body-centered tetragonal indium metal
functional: LDA
density of states within about 0.4 eV of the Fermi level: 0.462 states/eV per atom

ordered Cd0.75Zn0.25Se0.75Te0.25 (Pm, no. 6), neutral Vac_Se defect (site 1 of 3), 32-atom cell
functional: HSE06
mean outward shift of the defect site's first shell of neighbours: -0.279 Å
largest shift of a host atom: 0.705 Å